Relaxed structures from a DFT study of these cases:
- HfCl4 adsorbed on a full inhibitor layer of CF3C2H4SH (bound by CF3C2H4SH → C3H4SF3* + ½ H2; 5.7 per nm²) on bare Ru(0001)
- the reaction [C3H4F3S]* + HfCl4 → Cl* + [C3H4F3S]HfCl3 at a full inhibitor layer of CF3C2H4SH (bound by CF3C2H4SH → C3H4SF3* + ½ H2; 5.7 per nm²) on bare Ru(0001)
- the reaction HfCl4 → HfCl3* + Cl* at a full inhibitor layer of CF3C2H4SH (bound by CF3C2H4SH → C3H4SF3* + ½ H2; 5.7 per nm²) on bare Ru(0001)
- HfCl4 adsorbed on a full inhibitor layer of CF3C2H4SH (bound by CF3C2H4SH → C3H4SF3* + ½ H2; 5.7 per nm²), less one molecule per cell, on bare Ru(0001)
- the reaction [C3H4F3S]* + HfCl4 → Cl* + [C3H4F3S]HfCl3 at a full inhibitor layer of CF3C2H4SH (bound by CF3C2H4SH → C3H4SF3* + ½ H2; 5.7 per nm²), less one molecule per cell, on bare Ru(0001)
- the reaction HfCl4 → HfCl3* + Cl* at a full inhibitor layer of CF3C2H4SH (bound by CF3C2H4SH → C3H4SF3* + ½ H2; 5.7 per nm²), less one molecule per cell, on bare Ru(0001)

They can include metastable forms and reference structures, such as a clean host or a free molecule. Learned potentials proposed many of the starting structures, and made any amorphous part.

A slab (C24ClF24H32Ru100S8), relaxed in r2SCAN+rVV10 with the first 50 atoms held:
189
Lattice="13.485 0 0 -6.7425 11.6784 0 0 0 32.5" pbc="T T F"
Ru 0 1.557 6
Ru 2.697 1.557 6
Ru 5.394 1.557 6
Ru 8.091 1.557 6
Ru 10.788 1.557 6
Ru -1.349 3.893 6
Ru 1.348 3.893 6
Ru 4.045 3.893 6
Ru 6.742 3.893 6
Ru 9.439 3.893 6
Ru -2.697 6.229 6
Ru 0 6.229 6
Ru 2.697 6.229 6
Ru 5.394 6.229 6
Ru 8.091 6.229 6
Ru -4.046 8.564 6
Ru -1.349 8.564 6
Ru 1.348 8.564 6
Ru 4.045 8.564 6
Ru 6.742 8.564 6
Ru -5.394 10.9 6
Ru -2.697 10.9 6
Ru 0 10.9 6
Ru 2.697 10.9 6
Ru 5.394 10.9 6
Ru 1.348 0.779 8.126
Ru 4.045 0.779 8.126
Ru 6.742 0.779 8.126
Ru 9.439 0.779 8.126
Ru 12.136 0.779 8.126
Ru 0 3.114 8.126
Ru 2.697 3.114 8.126
Ru 5.394 3.114 8.126
Ru 8.091 3.114 8.126
Ru 10.788 3.114 8.126
Ru -1.349 5.45 8.126
Ru 1.348 5.45 8.126
Ru 4.045 5.45 8.126
Ru 6.742 5.45 8.126
Ru 9.439 5.45 8.126
Ru -2.697 7.786 8.126
Ru 0 7.786 8.126
Ru 2.697 7.786 8.126
Ru 5.394 7.786 8.126
Ru 8.091 7.786 8.126
Ru -4.046 10.121 8.126
Ru -1.349 10.121 8.126
Ru 1.348 10.121 8.126
Ru 4.045 10.121 8.126
Ru 6.742 10.121 8.126
Ru 2.699 1.549 10.233
Ru 0.014 1.551 10.246
Ru 5.39 1.564 10.247
Ru 8.094 1.557 10.245
Ru 1.351 3.895 10.24
Ru 4.038 3.898 10.249
Ru 6.747 3.887 10.246
Ru 9.439 3.898 10.232
Ru -2.693 6.229 10.226
Ru 2.708 6.227 10.238
Ru 5.391 6.228 10.247
Ru 1.36 8.57 10.239
Ru 6.748 8.566 10.235
Ru 0.021 10.909 10.247
Ru 5.4 10.909 10.239
Ru 10.796 1.558 10.256
Ru -1.355 3.887 10.25
Ru 0.003 6.235 10.253
Ru 8.095 6.231 10.25
Ru -4.04 8.561 10.254
Ru -1.332 8.566 10.279
Ru 4.041 8.568 10.258
Ru -5.385 10.904 10.26
Ru -2.693 10.895 10.25
Ru 2.665 10.883 10.287
Ru 1.327 0.758 12.338
Ru 4.046 0.775 12.311
Ru 6.739 0.816 12.287
Ru 9.484 0.795 12.322
Ru 12.127 0.755 12.302
Ru -0.001 3.107 12.305
Ru 2.702 3.109 12.301
Ru 5.414 3.137 12.291
Ru 8.093 3.117 12.316
Ru 10.784 3.123 12.315
Ru 1.334 5.407 12.305
Ru 4.052 5.447 12.305
Ru 6.718 5.432 12.28
Ru 9.45 5.441 12.286
Ru -1.329 5.485 12.312
Ru -2.7 7.774 12.325
Ru -0.011 7.779 12.331
Ru 2.724 7.757 12.305
Ru 5.367 7.78 12.31
Ru 8.083 7.773 12.319
Ru -3.996 10.091 12.338
Ru -1.359 10.131 12.297
Ru 4.078 10.135 12.316
Ru 6.749 10.111 12.302
Ru 1.338 10.152 12.568
S 2.732 1.597 14.026
S 6.705 8.596 14.031
S 9.412 3.957 14.066
S -0.027 4.652 14.065
S 1.517 8.404 14.075
S 10.824 0.096 14.153
S 0.067 11.309 14.192
Cl 5.411 4.681 14.301
S -3.408 8.779 14.291
H -1.126 8.986 15.146
H 8.009 1.352 15.376
H 11.44 2.018 15.45
H 12.728 0.797 15.456
H 8.61 5.725 15.454
C 11.657 0.956 15.592
C 9.343 4.937 15.636
C -2.117 9.122 15.574
H 2.762 9.685 15.648
C 7.669 0.359 15.671
H 1.696 4.92 15.67
C 0.62 5.087 15.725
H 10.334 5.39 15.708
H 3.956 7.569 15.698
C 6.877 9.286 15.729
H -5.689 9.875 15.691
C 3.023 1.929 15.817
H 0.427 6.158 15.827
C 2.169 8.776 15.766
H 6.022 9.952 15.846
H -2.236 10.17 15.849
H 1.792 11.402 15.838
H 4.096 2.107 15.902
H 2.498 2.858 16.042
H 2.524 6.678 16.191
C 3.029 7.637 16.275
H 1.31 8.967 16.412
H -3.675 11.539 16.473
H 1.474 0.619 16.567
H -1.906 7.218 16.598
H 7.716 7.497 16.592
C 2.544 0.792 16.698
H 0.275 3.241 16.811
H 7.95 3.795 16.837
C 9.004 4.08 16.837
H -1.109 4.338 16.798
C -0.02 4.291 16.843
C -2.357 8.199 16.76
C 6.924 8.217 16.799
C 6.746 0.368 16.878
C 11.145 0.411 16.91
H 6.084 1.234 16.878
H 9.601 3.169 16.856
H 5.986 7.668 16.863
H -3.422 8.05 16.941
H -0.62 11.153 16.905
H 10.069 0.542 17.001
H 4.615 11.025 17.016
C 3.361 7.818 17.734
F 4.039 8.974 17.947
C -1.785 8.757 18.037
F -0.436 8.899 17.959
F -0.381 1.105 18.054
C 11.752 1.1 18.104
C 9.286 4.813 18.126
C 7.51 0.373 18.179
C 2.776 1.107 18.159
F 11.372 2.399 18.171
C 0.401 4.86 18.178
F -2.894 5.161 18.22
F 8.58 5.965 18.205
F 4.142 6.818 18.181
C 7.213 8.821 18.157
F 8.293 1.476 18.293
F 1.747 4.968 18.26
F -0.096 6.104 18.346
F -4.963 9.141 18.273
F -2.274 9.991 18.303
F 1.597 10.987 18.269
F 4.093 1.254 18.423
F 6.529 9.967 18.362
F 2.178 2.262 18.513
F 2.268 7.861 18.502
F 2.308 0.146 18.957
F -2.05 7.987 19.09
F 6.701 0.347 19.236
F 11.391 0.519 19.246
F -0.012 4.116 19.203
F 8.986 4.084 19.2
F 6.911 7.988 19.154

A slab (C24Cl4F24H32HfRu100S8), relaxed in r2SCAN+rVV10 with the first 50 atoms held:
193
Lattice="13.485 0 0 -6.7425 11.6784 0 0 0 30" pbc="T T F"
Ru 0 1.557 6
Ru 2.697 1.557 6
Ru 5.394 1.557 6
Ru 8.091 1.557 6
Ru 10.788 1.557 6
Ru -1.349 3.893 6
Ru 1.348 3.893 6
Ru 4.045 3.893 6
Ru 6.742 3.893 6
Ru 9.439 3.893 6
Ru -2.697 6.229 6
Ru 0 6.229 6
Ru 2.697 6.229 6
Ru 5.394 6.229 6
Ru 8.091 6.229 6
Ru -4.046 8.564 6
Ru -1.349 8.564 6
Ru 1.348 8.564 6
Ru 4.045 8.564 6
Ru 6.742 8.564 6
Ru -5.394 10.9 6
Ru -2.697 10.9 6
Ru 0 10.9 6
Ru 2.697 10.9 6
Ru 5.394 10.9 6
Ru 1.348 0.779 8.126
Ru 4.045 0.779 8.126
Ru 6.742 0.779 8.126
Ru 9.439 0.779 8.126
Ru 12.136 0.779 8.126
Ru 0 3.114 8.126
Ru 2.697 3.114 8.126
Ru 5.394 3.114 8.126
Ru 8.091 3.114 8.126
Ru 10.788 3.114 8.126
Ru -1.349 5.45 8.126
Ru 1.348 5.45 8.126
Ru 4.045 5.45 8.126
Ru 6.742 5.45 8.126
Ru 9.439 5.45 8.126
Ru -2.697 7.786 8.126
Ru 0 7.786 8.126
Ru 2.697 7.786 8.126
Ru 5.394 7.786 8.126
Ru 8.091 7.786 8.126
Ru -4.046 10.121 8.126
Ru -1.349 10.121 8.126
Ru 1.348 10.121 8.126
Ru 4.045 10.121 8.126
Ru 6.742 10.121 8.126
Ru 8.095 1.55 10.241
Ru 0 1.558 10.236
Ru 5.398 1.554 10.248
Ru -1.351 3.89 10.245
Ru 4.048 3.896 10.234
Ru 6.74 3.892 10.243
Ru 9.441 3.897 10.231
Ru -2.703 6.234 10.244
Ru 2.709 6.228 10.232
Ru 6.752 8.563 10.239
Ru -5.401 10.9 10.249
Ru -2.692 10.894 10.246
Ru 0.012 10.902 10.224
Ru 5.397 10.906 10.247
Ru 2.692 1.555 10.251
Ru 10.794 1.558 10.254
Ru 1.35 3.885 10.252
Ru 0.002 6.231 10.251
Ru 5.402 6.235 10.255
Ru 8.101 6.224 10.257
Ru -4.038 8.556 10.258
Ru -1.34 8.555 10.263
Ru 1.359 8.58 10.258
Ru 4.056 8.564 10.261
Ru 2.666 10.876 10.289
Ru 1.353 0.775 12.327
Ru 3.994 0.757 12.31
Ru 6.739 0.828 12.307
Ru 9.476 0.787 12.325
Ru 12.125 0.757 12.303
Ru -0.001 3.086 12.32
Ru 2.708 3.118 12.314
Ru 5.428 3.107 12.32
Ru 8.083 3.109 12.3
Ru 10.786 3.113 12.313
Ru 1.324 5.434 12.293
Ru 6.748 5.448 12.274
Ru -1.318 5.473 12.322
Ru 4.052 5.482 12.311
Ru 9.452 5.486 12.332
Ru -2.695 7.778 12.296
Ru -0.038 7.773 12.323
Ru 2.733 7.754 12.312
Ru 5.395 7.767 12.329
Ru 8.117 7.774 12.335
Ru -4.008 10.09 12.302
Ru -1.382 10.091 12.313
Ru 4.08 10.127 12.322
Ru 6.751 10.097 12.314
Ru 1.357 10.081 12.578
S 9.406 3.846 14.016
S 4.076 3.949 13.998
S -0.205 11.056 14
S 10.816 0.048 14.128
S 0.01 4.731 14.07
S 6.871 8.622 14.104
S 2.644 0.182 14.165
S 1.652 8.405 14.198
H 2.37 2.242 15.295
H 7.159 2.445 15.286
H 12.732 0.501 15.503
H 11.618 1.87 15.465
H -5.066 9.791 15.46
C 11.685 0.788 15.602
C 2.784 1.295 15.639
F 8.15 6.195 15.596
H 0.099 6.5 15.626
C 9.073 3.318 15.749
H 5.549 5.877 15.672
H 3.882 6.433 15.661
F -3.636 7.546 15.724
H 3.551 8.778 15.653
C 7.529 9.226 15.739
H 2.394 10.109 15.716
H -2.463 10.232 15.656
H 3.851 1.416 15.832
H 9.595 2.368 15.835
C 4.071 4.291 15.804
C 0.116 5.418 15.77
C 2.493 9.025 15.753
C -0.47 11.034 15.825
C 7.597 3.129 16.022
H 7.06 4.077 15.964
H -1.249 9.002 15.956
H 5.959 0.37 16.072
H 3.045 4.153 16.142
H -1.988 5.152 16.143
C 4.558 5.692 16.097
H 6.773 9.92 16.113
H 1.08 5.12 16.183
C -1.539 10.026 16.204
H 4.692 3.534 16.281
H 0.485 10.849 16.311
H 9.524 4.047 16.422
C 8.769 7.1 16.395
C -1.033 4.936 16.629
H 0.996 0.644 16.677
H 9.962 0.268 16.814
H -0.963 3.864 16.819
C 7.828 8.192 16.807
C 11.049 0.293 16.891
C 2.059 0.791 16.87
H 0.765 8.451 16.937
C 1.855 8.428 16.995
H 2.143 7.386 17.144
H 4.641 10.961 17.133
H 6.924 7.713 17.177
H -4.271 11.531 17.241
C 7.386 2.561 17.401
F 9.224 6.411 17.459
F 8.022 1.373 17.557
F 6.078 2.318 17.638
C 4.636 5.901 17.586
F 1.464 2.935 17.681
H 8.286 8.704 17.655
C -1.845 10.09 17.681
F -1.259 6.967 17.812
F 4.956 7.176 17.888
C 2.168 1.81 17.983
F 10.776 2.368 18.012
C -1.034 5.639 17.963
F -2.954 9.379 17.981
C 11.366 1.163 18.076
F -2.075 11.358 18.089
F -0.802 1.39 18.212
F 3.436 2.208 18.193
F 5.567 5.116 18.155
F 3.462 5.639 18.196
F 1.768 10.455 18.224
C 2.218 9.177 18.256
F 7.829 3.372 18.368
F 3.552 9.263 18.44
F -0.85 9.615 18.441
F 0.149 5.519 18.596
F -1.983 5.164 18.778
F 1.7 1.345 19.145
F 10.935 0.586 19.23
F 1.697 8.592 19.337
Cl 6.568 10.109 19.344
Hf 5.695 10.976 21.327
Cl -0.616 1.536 21.638
Cl 3.483 10.446 21.673
Cl 6.854 9.891 22.981

A slab (C24Cl4F24H32HfRu100S8), relaxed in r2SCAN+rVV10 with the first 50 atoms held:
193
Lattice="13.485 0 0 -6.7425 11.6784 0 0 0 30" pbc="T T F"
Ru 0 1.557 6
Ru 2.697 1.557 6
Ru 5.394 1.557 6
Ru 8.091 1.557 6
Ru 10.788 1.557 6
Ru -1.349 3.893 6
Ru 1.348 3.893 6
Ru 4.045 3.893 6
Ru 6.742 3.893 6
Ru 9.439 3.893 6
Ru -2.697 6.229 6
Ru 0 6.229 6
Ru 2.697 6.229 6
Ru 5.394 6.229 6
Ru 8.091 6.229 6
Ru -4.046 8.564 6
Ru -1.349 8.564 6
Ru 1.348 8.564 6
Ru 4.045 8.564 6
Ru 6.742 8.564 6
Ru -5.394 10.9 6
Ru -2.697 10.9 6
Ru 0 10.9 6
Ru 2.697 10.9 6
Ru 5.394 10.9 6
Ru 1.348 0.779 8.126
Ru 4.045 0.779 8.126
Ru 6.742 0.779 8.126
Ru 9.439 0.779 8.126
Ru 12.136 0.779 8.126
Ru 0 3.114 8.126
Ru 2.697 3.114 8.126
Ru 5.394 3.114 8.126
Ru 8.091 3.114 8.126
Ru 10.788 3.114 8.126
Ru -1.349 5.45 8.126
Ru 1.348 5.45 8.126
Ru 4.045 5.45 8.126
Ru 6.742 5.45 8.126
Ru 9.439 5.45 8.126
Ru -2.697 7.786 8.126
Ru 0 7.786 8.126
Ru 2.697 7.786 8.126
Ru 5.394 7.786 8.126
Ru 8.091 7.786 8.126
Ru -4.046 10.121 8.126
Ru -1.349 10.121 8.126
Ru 1.348 10.121 8.126
Ru 4.045 10.121 8.126
Ru 6.742 10.121 8.126
Ru 0.002 1.556 10.236
Ru 5.4 1.554 10.248
Ru 8.094 1.554 10.249
Ru -1.352 3.887 10.242
Ru 4.05 3.893 10.236
Ru 6.743 3.888 10.247
Ru 9.439 3.898 10.233
Ru -2.703 6.235 10.247
Ru 0.003 6.23 10.248
Ru 2.71 6.224 10.225
Ru 6.749 8.561 10.233
Ru -5.399 10.898 10.247
Ru -2.69 10.894 10.247
Ru 0.012 10.902 10.227
Ru 5.398 10.908 10.247
Ru 2.691 1.558 10.255
Ru 10.798 1.559 10.253
Ru 1.351 3.883 10.252
Ru 5.4 6.231 10.252
Ru 8.1 6.226 10.264
Ru -4.036 8.556 10.258
Ru -1.341 8.558 10.264
Ru 1.358 8.58 10.252
Ru 4.053 8.562 10.25
Ru 2.664 10.876 10.285
Ru 1.353 0.775 12.328
Ru 3.992 0.753 12.307
Ru 6.737 0.829 12.313
Ru 9.474 0.792 12.317
Ru 12.124 0.762 12.301
Ru 0.004 3.085 12.321
Ru 2.709 3.118 12.323
Ru 5.428 3.108 12.326
Ru 8.085 3.114 12.318
Ru 10.786 3.115 12.309
Ru 1.324 5.433 12.287
Ru 6.747 5.446 12.277
Ru -1.32 5.478 12.32
Ru 4.052 5.48 12.311
Ru 9.456 5.487 12.341
Ru -2.696 7.777 12.297
Ru -0.042 7.773 12.317
Ru 2.725 7.752 12.296
Ru 5.385 7.765 12.328
Ru 8.124 7.771 12.34
Ru -3.998 10.091 12.31
Ru -1.377 10.092 12.319
Ru 4.076 10.136 12.315
Ru 6.749 10.11 12.305
Ru 1.362 10.078 12.571
S 9.439 3.844 14.03
S 4.093 3.957 14.012
S 6.781 8.589 14.031
S -0.179 11.048 14.007
S 10.814 0 14.121
S 0.012 4.712 14.054
S 2.636 0.114 14.154
S 1.645 8.389 14.177
H -4.231 8.735 15.247
H 2.681 2.165 15.313
H 12.854 0.09 15.377
H 7.445 2.235 15.358
H 11.959 1.609 15.507
H 3.624 8.658 15.519
C 11.871 0.523 15.568
C 2.959 1.165 15.642
H 5.855 5.67 15.664
H 0.243 6.409 15.666
H 4.262 6.407 15.733
C 2.578 8.911 15.701
H 2.495 9.998 15.738
H 4.032 1.136 15.836
C 9.239 3.345 15.804
C 4.227 4.25 15.829
C 0.262 5.322 15.764
F 8.095 6.249 15.805
C 7.183 8.894 15.822
H -2.315 10.152 15.77
C -0.325 10.974 15.846
H 9.908 2.493 15.934
H 7.158 3.854 16.003
H -1.067 8.932 15.978
H 7.01 9.958 15.974
C 7.798 2.975 16.086
H 1.255 5.002 16.079
C 4.869 5.588 16.127
C -4.857 8.547 16.126
H 6.118 0.298 16.151
H 4.805 3.423 16.24
H 3.216 4.194 16.233
H -1.803 5.028 16.273
C -1.36 9.946 16.263
H 0.661 10.774 16.263
H 9.576 4.177 16.421
F -3.358 6.748 16.382
H 6.473 8.331 16.425
C 8.837 7.117 16.54
H 1.095 0.666 16.608
C -0.82 4.815 16.693
C 11.217 0.037 16.844
H 10.205 0.431 16.931
C 2.154 0.748 16.855
H -0.729 3.741 16.861
C 2.011 8.251 16.944
H 4.407 10.629 16.851
H 2.255 7.189 16.99
H 0.925 8.339 16.986
H -4.492 9.159 16.951
H -4.257 11.475 17.272
C 7.62 2.406 17.469
F 8.305 1.243 17.624
F 1.637 2.94 17.565
C 5.028 5.768 17.618
F 6.325 2.112 17.712
F 8.518 6.891 17.821
C -1.586 9.982 17.755
C 2.265 1.791 17.941
F -0.908 6.838 17.916
F 5.665 6.914 17.917
C -0.746 5.498 18.034
C 11.949 0.418 18.1
F 12.331 1.716 18.102
F -2.532 9.103 18.131
F 3.544 2.127 18.198
F 5.739 4.772 18.171
F 3.833 5.798 18.245
F 3.893 8.848 18.246
C 2.54 8.887 18.205
F -1.996 11.204 18.161
F 2.198 10.192 18.285
F 6.338 11.36 18.252
F 8.042 3.233 18.431
F -0.476 9.692 18.451
F 0.444 5.311 18.634
F -1.699 5.055 18.865
F 1.713 1.4 19.09
F 11.206 0.218 19.191
F 2.084 8.28 19.301
Cl -5.085 9.55 19.887
Cl 4.933 9.087 21.299
Hf 6.968 10.107 21.612
Cl -0.046 0.707 21.741
Cl 7.881 9.356 23.582

A slab (C24F24H32Ru100S8), relaxed in r2SCAN+rVV10 with the first 50 atoms held:
188
Lattice="13.485 0 0 -6.7425 11.6784 0 0 0 27.5" pbc="T T F"
Ru 0 1.557 6
Ru 2.697 1.557 6
Ru 5.394 1.557 6
Ru 8.091 1.557 6
Ru 10.788 1.557 6
Ru -1.349 3.893 6
Ru 1.348 3.893 6
Ru 4.045 3.893 6
Ru 6.742 3.893 6
Ru 9.439 3.893 6
Ru -2.697 6.229 6
Ru 0 6.229 6
Ru 2.697 6.229 6
Ru 5.394 6.229 6
Ru 8.091 6.229 6
Ru -4.046 8.564 6
Ru -1.349 8.564 6
Ru 1.348 8.564 6
Ru 4.045 8.564 6
Ru 6.742 8.564 6
Ru -5.394 10.9 6
Ru -2.697 10.9 6
Ru 0 10.9 6
Ru 2.697 10.9 6
Ru 5.394 10.9 6
Ru 1.348 0.779 8.126
Ru 4.045 0.779 8.126
Ru 6.742 0.779 8.126
Ru 9.439 0.779 8.126
Ru 12.136 0.779 8.126
Ru 0 3.114 8.126
Ru 2.697 3.114 8.126
Ru 5.394 3.114 8.126
Ru 8.091 3.114 8.126
Ru 10.788 3.114 8.126
Ru -1.349 5.45 8.126
Ru 1.348 5.45 8.126
Ru 4.045 5.45 8.126
Ru 6.742 5.45 8.126
Ru 9.439 5.45 8.126
Ru -2.697 7.786 8.126
Ru 0 7.786 8.126
Ru 2.697 7.786 8.126
Ru 5.394 7.786 8.126
Ru 8.091 7.786 8.126
Ru -4.046 10.121 8.126
Ru -1.349 10.121 8.126
Ru 1.348 10.121 8.126
Ru 4.045 10.121 8.126
Ru 6.742 10.121 8.126
Ru 0.001 1.554 10.232
Ru 5.397 1.56 10.226
Ru 4.05 3.896 10.241
Ru 9.441 3.898 10.235
Ru -2.697 6.24 10.239
Ru 2.704 6.228 10.221
Ru 8.095 6.228 10.242
Ru 1.358 8.575 10.245
Ru 6.749 8.562 10.233
Ru -5.399 10.896 10.246
Ru 0.016 10.904 10.239
Ru 5.401 10.907 10.246
Ru 2.694 1.558 10.259
Ru 8.096 1.557 10.251
Ru 10.795 1.557 10.252
Ru -1.355 3.888 10.251
Ru 1.35 3.888 10.256
Ru 6.744 3.886 10.258
Ru 0.002 6.237 10.255
Ru 5.394 6.229 10.252
Ru -4.037 8.555 10.254
Ru -1.334 8.571 10.281
Ru 4.049 8.563 10.258
Ru -2.686 10.897 10.252
Ru 2.664 10.879 10.288
Ru 1.349 0.781 12.328
Ru 4.006 0.763 12.29
Ru 6.731 0.799 12.286
Ru 9.474 0.788 12.321
Ru 12.123 0.764 12.297
Ru 0.014 3.094 12.32
Ru 2.696 3.115 12.321
Ru 5.412 3.106 12.327
Ru 8.07 3.111 12.332
Ru 10.786 3.119 12.318
Ru 1.315 5.426 12.29
Ru 6.744 5.446 12.269
Ru -1.333 5.494 12.326
Ru 4.05 5.455 12.31
Ru 9.449 5.471 12.315
Ru -2.701 7.772 12.296
Ru -0.038 7.786 12.33
Ru 2.722 7.75 12.302
Ru 5.379 7.761 12.328
Ru 8.133 7.76 12.331
Ru -3.991 10.101 12.323
Ru -1.364 10.094 12.326
Ru 4.083 10.135 12.32
Ru 6.75 10.095 12.307
Ru 1.346 10.117 12.586
S 9.459 3.951 14.046
S 6.812 8.568 14.03
S 10.823 0.033 14.13
S 2.686 0.055 14.094
S 4.187 3.986 14.093
S 0.003 4.646 14.069
S 1.619 8.4 14.163
S -0.032 11.214 14.158
H 12.823 0.6 15.363
H 5.92 4.932 15.445
H 3.599 8.827 15.449
H 8.411 0.526 15.543
H 6.927 1.49 15.511
C 7.324 0.482 15.647
C 11.762 0.721 15.587
H 11.529 1.789 15.587
C 4.85 4.803 15.628
H 1.775 4.978 15.632
H 9.08 5.687 15.637
C 3.207 0.787 15.711
H 4.298 0.783 15.709
H 2.859 1.82 15.667
C 9.654 4.762 15.698
C 0.69 5.045 15.729
H 4.379 5.787 15.668
C 2.542 8.91 15.705
C 7.297 9.025 15.747
H -5.115 9.209 15.68
H -2.77 5.018 15.752
H 0.406 6.086 15.891
H 2.303 9.961 15.861
H 6.787 9.968 15.949
H 7.477 7.035 16.593
H 0.564 3.125 16.734
H 9.706 2.903 16.815
H 5.046 2.999 16.811
H 8.125 3.689 16.787
C 9.199 3.87 16.833
H -0.936 4.054 16.769
C 0.151 4.132 16.813
H 2.492 7.021 16.774
H 5.883 7.769 16.807
C 6.954 7.974 16.781
H -5.202 11.597 16.782
C 2.621 0.026 16.884
C 11.342 0.025 16.867
C 4.557 3.972 16.859
C 2.158 8.053 16.896
H 4.942 10.669 16.895
C 0.124 11.535 16.949
H 10.258 0.016 16.978
H 3.486 3.807 16.979
H 1.075 8.035 17.047
H -3.692 10.704 16.97
H -0.961 11.436 16.983
H 0.548 10.542 17.096
F -0.247 0.826 18.04
C 7.264 0.694 18.142
C 11.889 0.712 18.092
F 6.725 1.933 18.081
C 5.037 4.656 18.113
F 6.376 4.845 18.089
F 4.115 8.64 18.102
C 2.861 0.735 18.194
F 8.603 0.875 18.21
F 2.31 1.971 18.199
F 11.41 1.971 18.209
C 9.496 4.505 18.17
C 0.493 4.673 18.181
F 4.483 5.883 18.249
C 7.359 8.451 18.157
F -4.787 8.619 18.242
C 2.767 8.559 18.182
F 1.831 4.841 18.326
F 8.944 5.733 18.27
F 4.182 0.908 18.43
F -2.66 4.674 18.353
F -0.063 5.888 18.381
F 6.805 9.654 18.442
F 2.332 9.805 18.482
F 6.991 7.604 19.117
F 2.353 0.061 19.225
F 11.581 0.058 19.211
F 9.04 3.768 19.185
F 0.082 3.868 19.16
F 4.746 3.956 19.209
F 2.468 7.773 19.215
F 6.875 0.139 19.29
